Computed values

bare (11̄02) surface of α-Al₂O₃, ordered monolayer of the amine C8H19N (R-NH2 → RNH2*, R = octyl), surface density 4.11 molecules per nm², 1 in each cell by rev-vdW-DF2 -> number of gauche dihedrals in the tail chains 0 per cell, average number of bonds formed with the substrate 1 per molecule, d(N_mol–Al_surf) 2.02 angstrom
Rh in Fm-3m, cleavage through a sheet of Sn on Rh sites in the (111) plane, 4.0 Sn per nm² or 1 per 4 primitive cells of the plane, neutral cell, cut between atomic planes 2.19 Å apart by r²SCAN -> energy per unit area to pull the two half-crystals rigidly apart by 0.25 Å 0.389 J/m², energy per unit area to pull the two half-crystals rigidly apart by 0.45 Å 0.962 J/m², energy per unit area to pull the two half-crystals rigidly apart by 0.65 Å 1.548 J/m², energy per unit area to pull the two half-crystals rigidly apart by 0.9 Å 2.184 J/m², energy per unit area to pull the two half-crystals rigidly apart by 1.4 Å 3.056 J/m², energy per unit area to pull the two half-crystals rigidly apart by 2.2 Å 3.673 J/m²